DFT results

Compound	Case	Functional	Remark	Result
OH-terminated α-cristobalite SiO2(101) bearing 4.9 single Si–OH groups per square nanometer	N atom (in C2H7NOSb; bonded to 2 C and Sb; accepting an H bond from O) of the adsorbed product of the step O-Sb(NMe2)2* + H2O → O-Sb(NMe2)(OH)* + HNMe2 (earlier: Sb(NMe2)3 binds at O-H and loses NMe2 as HNMe2), coverage 0.61 × 10¹⁴ cm⁻²	HSE06 ΔSCF on r2SCAN+rVV10 geometries	its lab check passed, but had no case like this; the product may have lower forms; less sure, as electrons probably drifted into a level that the hole pulls down	N 1s core-level binding energy (CLBE, from the surface's pre-adsorption vacuum level, aligned to one measured peak) 404.63 eV
amorphous InGaZnO4 bearing 6.9 OH groups per square nanometer	C atom (in C8H18N2W; bonded to 3 H and C; one of 6 alike) of the adsorbed product of the step O-H* + O-W(NtBu)2(NMe2)* → (O)2W(NtBu)2* + HNMe2 (earlier: W(NtBu)2(NMe2)2 binds at O-H and loses NMe2 as HNMe2), coverage 0.86 × 10¹⁴ cm⁻²	PBEsol ΔSCF on r2SCAN+rVV10 geometries	not checked against measurements; one small patch, and a learned potential made the glass; the surface is metastable, as it has a lower form; the product may have lower forms	core-level C 1s binding-energy shift (relative to C bonded to 3 H and C in gaseous W(NtBu)2(NMe2)2) -0.28 eV